At the RPBE//rev-vdW-DF2 level, the reaction Ir(CH2CHCHCH2)(Cp)* → Ir(CH2CHCHCH2)* + (Cp)* on Ir(211) precovered with 1.6 (Cp) per nm² (supercell area of 1.82 nm²) (remark: the barrier may be too high, as the path starts above the reactants' lowest state; the clean surface was searched harder than the layer; DFT didn't follow the whole path; the clean surface's value is doubtful; it binds differently on the clean surface) shows a change in apparent activation energy relative to the clean surface, both measured from the gas phase of 2.86 eV.
At the optB88-vdW//rev-vdW-DF2 level, the reaction SiCl2F* → SiCl2* + F* on Si-terminated HfSi(210) (axes b < c < a) (remark: the same calculation in rev-vdW-DF2 missed its lab check) shows a transition-state energy relative to the adsorbed reactant of 0.57 eV.
At the r2SCAN level, Ta_{Hf}–Ba_{Hf} in monoclinic HfO₂ (P2₁/c) (most favourable atomic arrangement for each defect charge) (remark: not checked against measurements) shows an E(−1/−2) - E_VBM of 4.23 eV, a pressure coefficient of the (-1/-2) charge transition level with respect to the valence band edge of 9 meV/GPa and a pressure dependence of the (-1/-2) level depth below EC, d(EC − ET)/dP of -3 meV/GPa.
At the PBEsol ΔSCF on r²SCAN+rVV10 geometries level, a C atom (in a molecule with no bond to the surface; bonded to 3 H and C) of intact adsorbed Si(nPr)Cl3 on uncovered (111) face of copper (adsorbed at a surface density of 1.14 × 10¹⁴ per cm²) (remark: its lab check passed, but had no case like this; at best metastable, as a reacted form is lower) shows a C 1s core-level binding energy (CLBE, Fermi-level reference, aligned to one measured peak) of 284.40 eV.
At the r²SCAN+rVV10 level, Br-covered Si(111) at 10.4 Br atoms/nm², starting from the clean (2×2) reconstruction with adatoms and rest atoms (1.53 nm² supercell) (remark: a rebuilt layer, which a real surface needn't reach) shows a pre-modification mean Bader charge of surface Si that becomes bonded to 1 added Br of 0.01 e, a ⟨q_Bader⟩ after modification, surface Si coordinated by 1 added Br of 0.58 e, a mean Si–Si back-bond length before modification, for back bonds that stay intact, surface Si bonded to 1 of the added Br of 2.385 Å and a ⟨d(Si–Si)⟩ of the intact back bonds after modification for surface Si bonded to 1 of the added Br atoms of 2.346 Å.
According to r2SCAN, interstitial C at the Si-terminated NiSi₂(111)/N-terminated TiN(111) coincidence interface (one solute atom per 0.88 nm², with TiN strained -2.8% and -2.8% to fit a 7:12 surface-cell match at 10.9° rotation) (remark: not checked against measurements; an idealized interface, with no sites tried inside the TiN; the conductor would break within itself first; the fracture surfaces are metastable) has a free surface segregation energy, bulk NiSi₂ interstitial site → TiN fracture surface (negative when surface-bound) of -3.35 eV.
At the r2SCAN level, ZrO₂ (P2₁/c) (monoclinic baddeleyite phase, a < b < c, β = 99°, sheared on the (011) plane in the [100] direction, other stresses relaxed to zero) (remark: this method missed its lab check; the functionals may not fail in the same way; the crystal gives way abruptly) shows an ideal shear strength (ISS) taken as the first peak in true stress of 11.6 GPa.
At the LAK on r²SCAN geometries level, a Zn atom (bonded to 4 O at 1.91 to 2.01 Å) in amorphous Ga-Zn oxide (Ga:Zn = 1:1) (defect-free, quenched sample 6) (remark: such values missed their lab check; a learned potential made the glass) shows a zinc-67 quadrupolar coupling C_Q of 18.9 MHz.
At the PBEsol level, a cluster of 4 Nb atoms on a WS₂ monolayer (lowest-energy structure found, unreacted with the surface) (remark: the same calculation in r2SCAN+rVV10 missed its lab check) shows a ΔE per atom relative to bulk metal of 2.69 eV and a splitting energy into 2-atom + 2-atom adsorbed clusters of 3.57 eV.
According to RPBE on rescaled r²SCAN geometries, a free-standing 1.43 nm thick (11-20) film of Cu₂Al₃ (P3̄m1) (number of atomic layers N = 7) (remark: not checked against measurements) has a per-atom excess energy E_exc vs. bulk (0 K) of 0.107 eV/atom and an energy relative to bulk, normalised to the nominal surface area (T = 0 K) of 0.81 J/m2.
At the harmonic transition-state theory on RPBE//rev-vdW-DF2 level, the reaction CH₃CH(CH₃)OH* → CH₃C(CH₃)OH* + H* on Ru(0001) precovered with 1.3 DMPD per nm² (1.59 nm² cell, dmpd: 2,4-dimethylpentadienyl) (remark: may be too fast, as any rise to the separated fragments isn't counted; the reactant is unbound in this method, so this means little) shows a log10 k_fwd (s⁻¹) at 200 °C of 1.0, a log10 k_fwd (s⁻¹) at 300 °C of 3.0 and a log10 k_fwd (s⁻¹) at 400 °C of 4.4.
According to ωB97X-D3(BJ) (ωB97X-V for some structures), the gas-phase abstraction W(CH3)6 + O → W(CH2)(CH3)5 + OH has a ΔS‡(298 K, 1 bar) from separated reactants on the triplet surface of -112.1 J/(mol K) and a ZPE term in the triplet-channel enthalpy barrier referenced to infinitely separated reactants of -16.0 kJ mol⁻¹.